Calculated properties

| Formula | System | Theory | Remark | Result |
|---|---|---|---|---|
| gaseous SiMe(NH2)2 | name: diamido(methyl)silicon | G0W0@ωB97X-D3(BJ)//ωB97X-D3(BJ) | not checked against measurements | electron binding energy of occupied level 1, numbered downward from the highest with degenerate levels taken together 7.1 eV; electron binding energy of occupied level 2, numbered downward from the highest with degenerate levels taken together 9.7 eV; electron binding energy of occupied level 3, numbered downward from the highest with degenerate levels taken together 10.0 eV; electron binding energy of occupied level 4, numbered downward from the highest with degenerate levels taken together 10.4 eV; electron binding energy of occupied level 5, numbered downward from the highest with degenerate levels taken together 11.0 eV; electron binding energy of occupied level 6, numbered downward from the highest with degenerate levels taken together 11.8 eV |
| gaseous AlMe(vinyl) | name: methyl(vinyl)aluminium | G0W0@ωB97X-D3(BJ)//ωB97X-D3(BJ) | not checked against measurements | electron binding energy of occupied level 1, numbered downward from the highest with degenerate levels taken together 7.4 eV; electron binding energy of occupied level 2, numbered downward from the highest with degenerate levels taken together 10.1 eV; electron binding energy of occupied level 3, numbered downward from the highest with degenerate levels taken together 10.4 eV; electron binding energy of occupied level 4, numbered downward from the highest with degenerate levels taken together 12.2 eV; electron binding energy of occupied level 5, numbered downward from the highest with degenerate levels taken together 12.7 eV; electron binding energy of occupied level 6, numbered downward from the highest with degenerate levels taken together 13.9 eV |
| gaseous HfF(NH3) | name: amminefluorohafnium | G0W0@ωB97X-D3(BJ)//ωB97X-D3(BJ) | not checked against measurements | electron binding energy of occupied level 1, numbered downward from the highest with degenerate levels taken together 5.5 eV; electron binding energy of occupied level 2, numbered downward from the highest with degenerate levels taken together 5.9 eV; electron binding energy of occupied level 3, numbered downward from the highest with degenerate levels taken together 6.6 eV; electron binding energy of occupied level 4, numbered downward from the highest with degenerate levels taken together 13.5 eV; electron binding energy of occupied level 5, numbered downward from the highest with degenerate levels taken together 15.0 eV; electron binding energy of occupied level 6, numbered downward from the highest with degenerate levels taken together 18.9 eV |
| gaseous HI | name: hydrogen iodide | G0W0@ωB97X-D3(BJ)//ωB97X-D3(BJ) | - | electron binding energy of occupied level 1, numbered downward from the highest with degenerate levels taken together 10.5 eV; electron binding energy of occupied level 2, numbered downward from the highest with degenerate levels taken together 14.3 eV |